Crystal & Case & Functional & Remark & Equilibrium charge state over the entire bandgap of amorphous InGaZnO4 [e] \\
\hline
interstitial Zn near the a-SiO2/a-InGaZnO4 interface (model 2) & 6.6 Å into the amorphous InGaZnO4 from interface 2, bonded to 4 O at charge +2 & HSE06 hybrid DFT & one site in one model; shallow levels aren't counted; includes a wider rearrangement of the stack; the defect moves or rebonds away from this site & 2 \\